Computed values

formula	space group	case	theory	remark	result
wurtzite AlN	P63mc	interstitial C, charge -2, no free-carrier scattering, 1e20 defects/cm³	r²SCAN + T-matrix and Boltzmann transport	this method missed its lab check on dopants that give free carriers; the defect's scattering is probably a little low	κ_L (⊥ c, 300 K) 148 W m⁻¹ K⁻¹; κ_ph(300 K) along c 131 W m⁻¹ K⁻¹
zinc-blende GeSi	F-43m	interstitial H, ordered model, charge +1, no free-carrier scattering	PBEsol (partly with r²SCAN force constants) + T-matrix and Boltzmann transport	the same calculation in r2SCAN missed its lab check on dopants that give free carriers; the real, disordered material conducts heat much less well; rough, as an atom is too loosely held to be harmonic	lattice thermal conductivity at room temperature for a defect concentration of 1 × 10¹⁷ cm⁻³ 108 W m⁻¹ K⁻¹; lattice thermal conductivity at room temperature for a defect concentration of 1 × 10¹⁸ cm⁻³ 106 W m⁻¹ K⁻¹; lattice heat conductivity for 1 × 10¹⁹ defects per cubic centimeter at room temperature 95.0 W m⁻¹ K⁻¹; phononic thermal conductivity at room temperature with 1 × 10²⁰ defects per cubic centimeter 66.6 W m⁻¹ K⁻¹; lattice part of the thermal conductivity at room temperature with 1 × 10²¹ defects per cm³ 33.8 W m⁻¹ K⁻¹
3C-SiC	F-43m	antimony-on-silicon substitution, +1 charge state, 1 × 10²⁰ defects per cm³, excluding phonon scattering by free carriers	PBEsol (partly with r²SCAN force constants) + T-matrix and Boltzmann transport	the same calculation in r2SCAN missed its lab check on dopants that give free carriers; the defect's scattering is probably a little low; may not be converged in the phonon mesh; from a small supercell, whose images affect the defect strongly	phonon thermal conductivity at room temperature with defect-induced force-constant changes but no mass difference 393 W m⁻¹ K⁻¹
Si	-	substitutional iridium atom, charge state +1, free-carrier scattering neglected	r²SCAN + T-matrix and Boltzmann transport	this method missed its lab check on dopants that give free carriers	lattice thermal conductivity at room temperature for a defect concentration of 1 × 10¹⁷ cm⁻³ 163 W m⁻¹ K⁻¹; lattice thermal conductivity at room temperature for a defect concentration of 1 × 10¹⁸ cm⁻³ 153 W m⁻¹ K⁻¹; lattice heat conductivity for 1 × 10¹⁹ defects per cubic centimeter at room temperature 120 W m⁻¹ K⁻¹; phononic thermal conductivity at room temperature with 1 × 10²⁰ defects per cubic centimeter 57.9 W m⁻¹ K⁻¹
zinc-blende InP	F-43m	Ru on In's site, charge +1, no free-carrier scattering	HSE06 (partly with r²SCAN force constants) + T-matrix and Boltzmann transport	the same calculation in r2SCAN missed its lab check on dopants that give free carriers; the defect's scattering is probably a little low; from a small supercell, whose images affect the defect strongly	lattice thermal conductivity at room temperature for a defect concentration of 1 × 10¹⁷ cm⁻³ 71.6 W m⁻¹ K⁻¹; lattice thermal conductivity at room temperature for a defect concentration of 1 × 10¹⁸ cm⁻³ 70.7 W m⁻¹ K⁻¹; lattice heat conductivity for 1 × 10¹⁹ defects per cubic centimeter at room temperature 63.5 W m⁻¹ K⁻¹; phononic thermal conductivity at room temperature with 1 × 10²⁰ defects per cubic centimeter 39.1 W m⁻¹ K⁻¹; lattice part of the thermal conductivity at room temperature with 1 × 10²¹ defects per cm³ 18.1 W m⁻¹ K⁻¹
alpha-Al2O3	R-3c	O vacancy, charge state +2, free-carrier scattering neglected, defect concentration 1 × 10²⁰ cm⁻³, directionally averaged	HSE06 (partly with r²SCAN force constants) + T-matrix and Boltzmann transport	the same calculation in r2SCAN missed its lab check on dopants that give free carriers; the defect's scattering is probably a little low; a lower structure may have been missed; this charge state may not be the stable one	κ_L (300 K, boundary MFP 20 nm) 11.0 W m⁻¹ K⁻¹; κ_L (300 K, boundary MFP 100 nm) 17.7 W m⁻¹ K⁻¹; κ_L (300 K, boundary MFP 1000 nm) 26.0 W m⁻¹ K⁻¹
GaP	-	tungsten-on-gallium substitution, charge state +1, 2 unpaired electrons, free-carrier scattering neglected	PBEsol (partly with r²SCAN force constants) + T-matrix and Boltzmann transport	the same calculation in r2SCAN missed its lab check on dopants that give free carriers; the defect's scattering is probably a little low; leaves out scattering by the defect's spin or reorientation; from a small supercell, whose images affect the defect strongly	lattice thermal conductivity at room temperature for a defect concentration of 1 × 10¹⁷ cm⁻³ 96.3 W m⁻¹ K⁻¹; lattice thermal conductivity at room temperature for a defect concentration of 1 × 10¹⁸ cm⁻³ 91.0 W m⁻¹ K⁻¹; lattice heat conductivity for 1 × 10¹⁹ defects per cubic centimeter at room temperature 67.5 W m⁻¹ K⁻¹; phononic thermal conductivity at room temperature with 1 × 10²⁰ defects per cubic centimeter 33.4 W m⁻¹ K⁻¹; lattice part of the thermal conductivity at room temperature with 1 × 10²¹ defects per cm³ 12.9 W m⁻¹ K⁻¹
beta-Si3N4	-	arsenic at an interstitial site, defect charge +2, spin moment 1 μ_B, scattering by free carriers excluded, direction-averaged	PBEsol (partly with r²SCAN force constants) + T-matrix and Boltzmann transport	the same calculation in r2SCAN missed its lab check on dopants that give free carriers; the defect's scattering is probably a little low; leaves out scattering by the defect's spin or reorientation; this method makes the pure crystal's conductivity far too high; rough, as an atom is too loosely held to be harmonic	lattice thermal conductivity at room temperature for a defect concentration of 1 × 10¹⁷ cm⁻³ 163 W m⁻¹ K⁻¹; lattice thermal conductivity at room temperature for a defect concentration of 1 × 10¹⁸ cm⁻³ 161 W m⁻¹ K⁻¹; lattice heat conductivity for 1 × 10¹⁹ defects per cubic centimeter at room temperature 149 W m⁻¹ K⁻¹; phononic thermal conductivity at room temperature with 1 × 10²⁰ defects per cubic centimeter 98.5 W m⁻¹ K⁻¹; lattice part of the thermal conductivity at room temperature with 1 × 10²¹ defects per cm³ 32.8 W m⁻¹ K⁻¹